Computed values

With rev-vdW-DF2, we obtain for the reaction Ru(cymene)(chd)* + O* → Ru(cyclo[C(CH(CH3)2)CHCHC(CH2)CHCH])(chd)* + OH* on Ru(0001) precovered with 7.5 O per nm² (1.59 nm² cell, chd: 1,3-cyclohexadiene, cymene: p-cymene) (remark: this method missed its lab check on clean surfaces' barriers; it binds differently on the clean surface; the clean surface's cell may differ in width) an energy of the transition state less that on the clean surface, both relative to the gas of 1.44 eV.